crystal  space group  case  functional  remark  electron affinity χ [eV]
HfSSe  P-3m1, trigonal  free-standing 2D crystal, 1 layer  PBE+D3(BJ)  -  4.97
YLuN2  P4/mmm, tetragonal  (110) surface plane, 9.5 Å film  LDA  -  3.40
Bi3SbTeSe5  -  sheet  LDA  -  5.07
Cd2P3I  C2/c, monoclinic  (001) surface plane, 7.4 Å film  SCAN  -  4.56
Cd2ZnS3  C2, monoclinic  (100) surface plane, 6.0 Å film  r2SCAN  -  3.87
ordered Hf0.5Zr0.5Se2  C2/m, monoclinic  free-standing 2D crystal, 1 layer  PBE0@PBE  -  4.43
Cd2ZnS2Se  I-4m2, tetragonal  (100) surface plane, 8.1 Å film  LDA  -  4.49
H4NBr  P-43m  (110) surface, 8.4 Å film  PBE0@PBE  -  1.18
BiSbSe3  -  free-standing 2D crystal  RPBE  doubtful  4.82
BiSb5Te9  Cm  sheet, 2 layers  rev-vdW-DF2  -  4.62
Ga2AlP2As  Cm, monoclinic  (010) surface plane, 3.9 Å film  PBE0@PBE  -  3.10
ordered Ga0.75Al0.25P0.75As0.25  R3m, rhombohedral  (11-20) surface plane, 3.9 Å film  PBE  -  3.60